Simulation summary

TASK on r2SCAN+rVV10 geometries gives a shorted capacitor of wurtzite Al0.67Sc0.33N (0001) between Mo(110) electrodes (8 cation planes thick, ordered alloy with zigzag chains of the rarer cation, bcc Mo strained to fit the film, abrupt single-domain model, with Ru in place of the metal of the electrode's first plane at its top interface, polarized toward the top interface) (remark: not checked against measurements; an electrode reconstructed) a shift of the top interface's electron barrier from the unmodified interface's of -0.11 eV.